First-principles data

compound & symmetry & system & method & near-Fermi-level density of states (DOS, window half-width ≈ 0.4 eV) [states/eV per atom] \\
\hline
ScBAs$_{2}$ & Cm & - & r²SCAN & 0.219 \\
WTaC$_{2}$ & Pmm2 & V$_{C}^{0}$ defect (next to 4 Ta and 2 W), supercell of 32 atoms & LDA & 0.490 \\